Q: What does r2SCAN+rVV10//rev-vdW-DF2 give for AlH3 adsorbed on Al-terminated Al3Ti(110) (remark: the same calculation in rev-vdW-DF2 missed its lab check on binding energies)?
A: The harmonic free energy of adsorption at 10 Pa (200 °C) is -0.97 eV, the harmonic free energy of adsorption at 10 Pa (300 °C) is -0.72 eV and the harmonic free energy of adsorption at 10 Pa (400 °C) is -0.48 eV.